anatase TiO2 with 2 Zn for Ti and 2 O vacancies in 8 formula units (lowest arrangement found, stress-free, space group P21) was studied in r2SCAN+rVV10 (remark: not checked against measurements; the anatase cell is probably only metastable; the anatase cell is partly reconstructed), where its avg. bond distance for Ti equals 1.877 Å, its length of the shortest bond to any titanium atom equals 1.783 Å, its effective coordination number of Ti equals 4.6, its largest deviation of Ti from its ideal lattice site equals 0.93 Å, its avg. bond distance for Zn equals 2.005 Å and its length of the shortest bond to any zinc atom equals 1.911 Å.

the reaction Ti(N(CH3)2)4(g) + 7 AlH3(N(CH3)3)(g) → Al3Ti(s) + 4 AlH2(N(CH3)2)(g) + 7 N(CH3)3(g) + 13/2 H2(g) was studied in optB88-vdW//rev-vdW-DF2 (remark: this method missed its lab check, putting depositions too far uphill), where its electronic energy change of the reaction, ΔE equals 3.12 eV, its ΔG at 200 °C with each gas at 1 bar equals -3.10 eV, its ΔG at 300 °C with each gas at 1 bar equals -4.28 eV and its ΔG at 400 °C with each gas at 1 bar equals -5.47 eV.

Within GGA-PBEsol, Ta solute at the bcc Mo Σ3 (110) twist boundary (areal solute density 1.19 atoms/nm²) (remark: the same calculation in r2SCAN missed its lab check; the solute's site lies off the boundary plane) is found to have a segregation energy at the most stable site, relative to the most stable site in bulk Mo (negative = bound) of 0.06 eV.

Within ωB97M-V//r2SCAN+rVV10, the etch step (*Si)3SiH + HF(g) → (*Si)2SiHF + *SiH (HF breaking the Si-Si back bond) on Si(111), with one H on each top Si atom (1.15 nm² cell) (remark: r2SCAN+rVV10 missed its lab check on barriers) is found to have an intrinsic barrier from the adsorbed state of 2.06 eV, an ETS − E_separated reactants of 1.95 eV and an energy barrier for the back reaction of 2.28 eV.